rev-vdW-DF2 run on fluorite-type AuIn2 finished: isotropic shear modulus = 18.0 GPa, isotropic modulus of elasticity E = 48.8 GPa, isotropic Poisson ratio ν = 0.360, elastic modulus C11 = 80.5 GPa, elastic modulus C12 = 46.9 GPa, elastic modulus C13 = 46.9 GPa